{"compound": "InGa2ScN4", "space_group": "P3m1", "system": "+0.5% uniaxial strain along [0001]", "method": "GGA-PBEsol", "remark": "doubtful", "mean electronic relative permittivity": 6.790}
{"compound": "In2MgTe4", "space_group": "I-4", "method": "GGA-PBEsol", "remark": "doubtful", "mean electronic relative permittivity": 9.266, "long-wavelength refractive index (mean over directions)": 3.044}
{"compound": "MgPbSSe", "space_group": "R3m", "method": "DFT-LDA", "mean electronic relative permittivity": 7.195, "long-wavelength refractive index (mean over directions)": 2.682, "birefringence (extraordinary less ordinary index)": -0.002}
{"compound": "NbAlO4", "space_group": "P-4m2", "method": "GGA-PBEsol", "mean electronic relative permittivity": 6.127, "lowest optical phonon at the zone centre (negative if imaginary) [cm⁻¹]": 29.28}